DFT results

Compound, Symmetry, System, Method, Remark, Result
Ca atom inserted into amorphous La2Si2O7, -, Fermi level at the middle of the band gap, PBEsol on r2SCAN geometries, not checked against measurements; a learned potential made the glass, thermodynamically stable charge state 2 e
aluminum arsenide, "F-43m, cubic", "Mg_Al at the Al core of the 90° Shockley partial dislocation, Burgers vector 1/6⟨112⟩, line along ⟨110⟩, glide plane (111), core structure: glide set, with the double-period reconstruction, one defect per 16.1 Å of line", HSE06 on r2SCAN geometries, not checked against measurements, "lowest-formation-energy charge state in the dislocation core, EF at midgap 1 e; equilibrium charge state q in the bulk for EF = E_VBM + Eg/2 -1 e"
Ni atom inserted into amorphous Hf2Si2O5N2, -, Fermi level at the middle of the band gap, r2SCAN, not checked against measurements; a learned potential made the glass, thermodynamically stable charge state 0.00 e
W atom inserted into amorphous Si2N2O, -, Fermi level at the middle of the band gap, HSE06 on r2SCAN geometries, not checked against measurements; a learned potential made the glass; no lower charge was tried; the guest binds to a flaw of the glass in some cells, thermodynamically stable charge state 0.00 e
germanium, "Fd-3m, cubic", "Au_Ge at the perfect screw dislocation, Burgers vector 1/2⟨110⟩, line along ⟨110⟩, core structure: glide set, reconstructed with a double period, one defect per 16.1 Å of line", HSE06 on r2SCAN geometries, not checked against measurements; an electronic state is unsure, "lowest-formation-energy charge state in the dislocation core, EF − EV = 48% of Eg -1 e; stable q (bulk site, EF 48% of the way from VBM to CBM) -1 e; charge transition level ε(0/-1) at the dislocation core, relative to the bulk VBM 0.20 eV; (+1/0) transition level above the bulk valence band maximum for the defect in bulk material 0.11 eV; (0/-1) transition level above the bulk valence band maximum for the defect in bulk material 0.22 eV; (-1/-2) transition level above the bulk valence band maximum for the defect in bulk material 0.61 eV"
gallium arsenide, "F-43m, cubic", "Ga-site Mn impurity at the Lomer edge dislocation with As core, Burgers vector 1/2⟨110⟩, line along ⟨110⟩, glide plane (001), core structure: 5/7 ring, one defect per 16.0 Å of line", HSE06 on r2SCAN geometries, not checked against measurements; the crystal between the cell's cores is strongly sheared, "lowest-formation-energy charge state in the dislocation core, EF − EV = 47% of Eg -1 e; stable q (bulk site, EF 47% of the way from VBM to CBM) -1 e; (0/-1) transition level above the bulk valence band maximum for the defect in bulk material 0.09 eV"
aluminum antimonide, "F-43m, cubic", "Fe_Al at the Sb core of the 30° Shockley partial dislocation, Burgers vector 1/6⟨112⟩, line along ⟨110⟩, glide plane (111), core structure: glide set, with its core atoms paired along the line, one defect per 17.5 Å of line", HSE06 on r2SCAN geometries, not checked against measurements, "lowest-formation-energy charge state in the dislocation core, EF at midgap -1 e; equilibrium charge state q in the bulk for EF = E_VBM + Eg/2 -1 e; (0/-1) transition level above the bulk valence band maximum for the defect in bulk material 0.28 eV"
GaP, F-43m, "C on P's site at the P core of the 30° Shockley partial, Burgers vector 1/6⟨112⟩, line along ⟨110⟩, glide plane (111), core structure: glide set, with its core atoms paired along the line, one defect per 15.4 Å of line", HSE06 on r2SCAN geometries, not checked against measurements, "lowest-formation-energy charge state in the dislocation core, EF at midgap -1 e; equilibrium charge state q in the bulk for EF = E_VBM + Eg/2 -1 e"